PET-OMat-S+D3(BJ) (machine-learned potential) run on MoSSe in P-3m1, trigonal finished: atomic volume = 18.6 Å^3/atom
SevenNet-l3i5 (machine-learned potential) run on Mg4PdZn in C2/m, monoclinic, -1% [010] uniaxial strain (remark: doubtful: it relaxed to a cell whose proportions differ from the given one's by over 8%) finished: atomic volume = 18.9 Å^3/atom